DFT results

DFT-PBEsol predicts that the (1 0 0) surface plane of TiTa2Ge2 (P4/mbm) (10.1 Å film) has a surface energy of 2.64 J m-2. hybrid DFT (HSE06) predicts that the (10-10) surface plane of Zr2Ni4InGa (P-3m1) (10.8 Å film) (remark: doubtful: it includes the strain energy of another functional's geometry) has a surface energy of 2.15 J m-2. DFT (r2SCAN) gives the (1 0 0) surface plane of Mg4In5Ga (P-1) (10.2 Å film) a surface energy of 0.59 J m-2. BEEF-vdW predicts that the (1 1 0) surface plane of Nb2Ru3In (P4/mmm) (4.5 Å film) (remark: doubtful: it includes the strain energy of another functional's geometry) has a surface energy of 1.77 J m-2. r2SCAN+SOC predicts that the (100) surface of PdAu2Zn6 (C2/m) (16.7 Å film) (remark: doubtful: it includes the strain energy of another functional's geometry) has a surface energy of 1.26 J m-2. MS0 predicts that the (1 0 0) surface plane of Ga3PAs2 (C2) (11.8 Å film) (remark: doubtful: it includes the strain energy of another functional's geometry) has a surface energy of 0.78 J m-2. r2SCAN+D3(BJ)-ATM predicts that the (11-20) surface of ScIn2AlN4 (R3m) (6.3 Å film) has a surface energy of 2.19 J m-2. DFT (r2SCAN) gives the (1 0 0) surface plane of ZrIr2In (I4/mmm) (4.3 Å film) a surface energy of 1.94 J m-2. DFT-PBEsol predicts that the (0 1 0) surface plane of PdAuBi4 (P21/c) (3.4 Å film) has a surface energy of 0.57 J m-2. DFT-PBEsol gives the (1 0 0) surface plane of La2Mn2O3Se2 (I4/mmm) (4.0 Å film) (remark: not the ground state) a surface energy of 0.73 J m-2. optB88-vdW predicts that the (11-20) surface plane of CaCu3 (R-3m) (4.1 Å film) has a surface energy of 1.35 J m-2. DFT-PBEsol predicts that the (001) surface of Y4RhNi (C2/c) (5.0 Å film) has a surface energy of 1.06 J m-2. DFT-PBEsol gives the (1 0 0) surface plane of SrCaAg (I4mm) (5.7 Å film) a surface energy of 0.68 J m-2. BEEF-vdW predicts that the (1 0 0) surface plane of MgLu2Ge2 (P4/mbm) (14.1 Å film) (remark: doubtful: it includes the strain energy of another functional's geometry) has a surface energy of 1.39 J m-2. PET-OMat-S (machine-learned potential) gives the (0 1 0) surface plane of CrFe2Rh3 (Cmmm) (11.2 Å film) a surface energy of 2.33 J m-2. MS0 gives the (0 1 0) surface plane of CsAsH (C2/m) (8.5 Å film) (remark: doubtful: it includes the strain energy of another functional's geometry) a surface energy of 0.38 J m-2. EAM (force field) predicts that the (10-10) surface of CoPt (P-3m1) (9.2 Å film) has a surface energy of 2.15 J m-2. DFT (r2SCAN) gives the (110) surface of Au4Ag3 (Immm) (11.7 Å film) a surface energy of 0.91 J m-2. r2SCAN+SOC predicts that the (1 0 0) surface plane of Mg2Ru2Sn (P4/mbm) (9.9 Å film) (remark: doubtful: it includes the strain energy of another functional's geometry) has a surface energy of 1.56 J m-2. LDA (VWN) predicts that the (110) surface of TiW (Cmme) (7.7 Å film) (remark: doubtful: it includes the strain energy of another functional's geometry) has a surface energy of 2.98 J m-2. PET-MAD-S 1.6 (machine-learned potential) gives the (0 0 1) surface plane of RhIn4 (P4/mmm) (12.0 Å film) a surface energy of 0.64 J m-2. DFT-PBEsol predicts that the (0 1 0) surface plane of CoNiCu4 (Cm) (6.1 Å film) has a surface energy of 2.16 J m-2. DFT-PBEsol gives the (0001) surface plane of Mg3Hf3Zr (P63/m) (12.3 Å film) a surface energy of 1.36 J m-2. DFT-PBEsol predicts that the (1 0 0) surface plane of Rb5Au3O2 (Pbam) (14.6 Å film) has a surface energy of 0.26 J m-2.